Calculated properties

bare NiSi(010), in the setting Pnma, whose b is the shortest axis, C atom (bonded to 3 H and C; 3.8 Å above the adsorbate-free surface's top heavy atom; one of 2 alike) of intact adsorbed SiH2(NEt2)2, coverage 0.44 per nm²
functional: r²SCAN ΔSCF on r²SCAN+rVV10 geometries
remark: not checked against measurements; the thin slab distorts; the surface is metastable, as it has a lower form
core-level C 1s binding-energy shift (relative to C bonded to 3 H and C in gaseous SiH2(NEt2)2, after adding the adsorbate-free surface's work function): -0.64 eV
initial-state part of the C 1s shift (relative to C bonded to 3 H and C in gaseous SiH2(NEt2)2, after adding the adsorbate-free surface's work function): 0.87 eV
final-state (screening) part of the C 1s shift (relative to C bonded to 3 H and C in gaseous SiH2(NEt2)2, after adding the adsorbate-free surface's work function): -1.51 eV

pristine AlN (10-10) facet, C atom (in C4H10Al; bonded to 3 H and C; C-C 1.54 Å) of reacted AlEt3 (split into C4H10Al (on Al and N) and C2H5 (on Al)), coverage 1.08 per nm²
functional: HSE06 ΔSCF on r²SCAN+rVV10 geometries
remark: not checked against measurements; other products may be lower
core-level C 1s binding-energy shift (relative to C bonded to 3 H and C in gaseous AlEt3): 0.01 eV

(100) surface of Si0.5Ge0.5 with each dimer capped by OH at silicon and H at germanium, the groups alternating sides along the row, C atom (in C5H2F6O2; bonded to 3 F and C; one of 2 alike) of reacted hexafluoroacetylacetone (enol) (inserted into a surface Ge-Si bond), coverage 0.82 per nm²
functional: r²SCAN ΔSCF on r²SCAN+rVV10 geometries
remark: not checked against measurements; one random arrangement of the alloy; other products may be lower; less sure, as electrons probably drifted into a level that the hole pulls down
core-level C 1s binding-energy shift (relative to C bonded to 3 F and C in gaseous Hhfac, a mean over 2 such atoms): -2.29 eV
final-state (screening) part of the C 1s shift (relative to C bonded to 3 F and C in gaseous Hhfac, a mean over 2 such atoms): -1.27 eV

bare θ-TaN(0001), ending in Ta, C atom (in C5HF6O2; bonded to 3 F and C; one of 2 alike) of reacted hexafluoroacetylacetone (enol) (split into C5HF6O2 (on Ta) and H (on Ta)), coverage 1.12 per nm²
functional: RPBE ΔSCF on r²SCAN+rVV10 geometries
remark: not checked against measurements; the surface is metastable, as it has a lower form; other products may be lower
core-level C 1s binding-energy shift (relative to C bonded to 3 F and C in gaseous Hhfac, a mean over 2 such atoms, after adding the adsorbate-free surface's work function): -2.33 eV

pristine GaN (10-10) facet, C atom (in CH3AlCl; bonded to 3 H and Al) of reacted AlMe2Cl (split into CH3AlCl (on Ga and N) and CH3 (on Ga)), coverage 1.01 per nm²
functional: PBEsol ΔSCF on r²SCAN+rVV10 geometries
remark: not checked against measurements; other products may be lower
core-level C 1s binding-energy shift (relative to C bonded to 3 H and Al in gaseous AlMe2Cl): -1.47 eV

bare (100)-oriented germanium surface with asymmetric dimers in a primitive (2×2) pattern, C atom (bonded to 3 H and N; one of 6 alike) of intact adsorbed ZrCp(NMe2)3, coverage 0.78 per nm²
functional: HSE06 ΔSCF on r²SCAN+rVV10 geometries
remark: not checked against measurements
core-level C 1s binding-energy shift (relative to C bonded to 3 H and N in gaseous ZrCp(NMe2)3): 0.02 eV

clean (0001) face of Al2O3 in the alpha phase, C atom (bonded to 3 H and N; one of 4 alike) of intact adsorbed Zr(NEtMe)4, coverage 0.73 per nm²
functional: PBEsol ΔSCF on r²SCAN+rVV10 geometries
remark: not checked against measurements
core-level C 1s binding-energy shift (relative to C bonded to 3 H and N in gaseous Zr(NEtMe)4, a mean over 4 such atoms): -0.28 eV

hydroxylated anatase TiO2(001) slab with 4.7 terminally bound OH per nm² of surface, C atom (in C9H21O3Ti; bonded to H, O and 2 C; one of 3 alike) of the adsorbed product of the step O-H* + Ti(OiPr)4 → O-Ti(OiPr)3* + iPrOH, coverage 0.78 per nm²
functional: PBEsol ΔSCF on r²SCAN+rVV10 geometries
remark: not checked against measurements; the real surface's full reconstruction is left out; the product may have lower forms
core-level C 1s binding-energy shift (relative to C bonded to H, O and 2 C in gaseous Ti(OiPr)4): -0.48 eV